Computed values

rocksalt NTi [Fm-3m]
functional: PBE0
remark: the same as without the splitting, since it is a metal in PBE0
highest vibrational frequency at Γ including longitudinal-transverse optical splitting: 549 cm-1

CInTi2 [P6_3/mmc]
functional: r2SCAN0
remark: the same as without the splitting, since it is a metal in r²SCAN0
highest vibrational frequency at Γ including longitudinal-transverse optical splitting: 654 cm-1

orthorhombic N5Ta3
functional: r2SCAN+rVV10
highest vibrational frequency at Γ including longitudinal-transverse optical splitting: 962 cm-1

AlC3Ta4 [P6_3/mmc]
functional: HSE06
remark: the same as without the splitting, since it is a metal in HSE06
highest vibrational frequency at Γ including longitudinal-transverse optical splitting: 701 cm-1

FeGdO3 perovskite
functional: B3LYP
highest vibrational frequency at Γ including longitudinal-transverse optical splitting: 632 cm-1

layered CoLiO2
functional: revPBE
highest vibrational frequency at Γ including longitudinal-transverse optical splitting: 600 cm-1

LiH [Fm-3m]
functional: r2SCANh
highest vibrational frequency at Γ including longitudinal-transverse optical splitting: 1136 cm-1
longitudinal-optical (LO) phonon frequency at the Brillouin zone center: 1136 cm-1
observed: zone-centre LO phonon 1120 cm⁻¹ (NaCl type, infrared reflectivity oscillator fit)

AgBiBr6Cs2 [Fm-3m]
functional: revPBE+D3
highest vibrational frequency at Γ including longitudinal-transverse optical splitting: 173 cm-1